PBE predicts that TaWC2 (P4/mmm) has a ΔHf of -0.20 eV atom⁻¹.
r2SCAN+rVV10 predicts that TaTiSe4 (P-3m1) has a ΔHf of -1.10 eV atom⁻¹.
MACE-MPA-0 (machine-learned potential) predicts that AlSb (F-43m) has a ΔHf of -0.17 eV atom⁻¹. Experimentally, it has a formation enthalpy of -50.2 kJ/mol (cubic, 298 K).
PBE predicts that WMo3S4Te4 (Pm) (remark: doubtful: it includes the strain energy of another functional's geometry) has a ΔHf of -0.49 eV atom⁻¹.
PBEsol predicts that Al2PAs (R3m) has a ΔHf of -0.50 eV atom⁻¹.
r2SCAN predicts that Nb2ZrHfS8 (C2/m) has a ΔHf of -1.47 eV atom⁻¹.
PBE gives Ba2ScTaO6 (P4/mmm) a ΔHf of -3.16 eV atom⁻¹.
PBEsol predicts that VLiCl4 (I4_1md) has a ΔHf of -1.43 eV atom⁻¹.
vdW-DF-C09 gives Ru2CoNiSi8 (R3m) a ΔHf of -0.35 eV atom⁻¹.
r2SCAN+rVV10 gives Pt2Co2SiTi3 (Pm) (remark: doubtful: it includes the strain energy of another functional's geometry) a ΔHf of -0.61 eV atom⁻¹.
PET-OMat-S (machine-learned potential) gives a 2D form of In2SeS a ΔHf of -0.53 eV atom⁻¹.
LDA gives Al2YLaO6 (R32) (remark: doubtful: it includes the strain energy of another functional's geometry) a ΔHf of -3.64 eV atom⁻¹.
PBE predicts that Ta3Te2Se (P-6m2) (remark: doubtful: it includes the strain energy of another functional's geometry) has a ΔHf of 0.20 eV atom⁻¹.
LDA gives In7Cu2Ag2Au (P2) (remark: doubtful: it includes the strain energy of another functional's geometry) a ΔHf of -0.01 eV atom⁻¹.
optB88-vdW gives D019 Ti3Sn (P63/mmc) a ΔHf of -0.29 eV atom⁻¹.
PET-MAD-S 1.6 (machine-learned potential) gives Pb5C4Ge (Imm2) a ΔHf of 1.25 eV atom⁻¹.
PBEsol predicts that Fe3Sn2 (R-3m) has a ΔHf of -0.05 eV atom⁻¹.
optB88-vdW gives RuCoInAl (P4mm) (remark: doubtful: it includes the strain energy of another functional's geometry) a ΔHf of -0.18 eV atom⁻¹.
SCAN gives TiV2NbSi4 (Pmm2) (remark: doubtful: it includes the strain energy of another functional's geometry) a ΔHf of -0.35 eV atom⁻¹.
PBE predicts that SnAl2SrO6 (P4/mmm) has a ΔHf of -2.33 eV atom⁻¹.
r2SCAN+D3(BJ) predicts that In8Se5S3 (P3m1) (remark: doubtful: it includes the strain energy of another functional's geometry) has a ΔHf of -0.70 eV atom⁻¹.
MACE-MPA-0 (machine-learned potential) predicts that Mg2CdO3 (P3m1) has a ΔHf of -2.17 eV atom⁻¹.
PBE predicts that TiTa2Si6 (C222) has a ΔHf of -0.52 eV atom⁻¹.
rev-vdW-DF2 gives AlB5N3P3 (P3m1) a ΔHf of 0.11 eV atom⁻¹.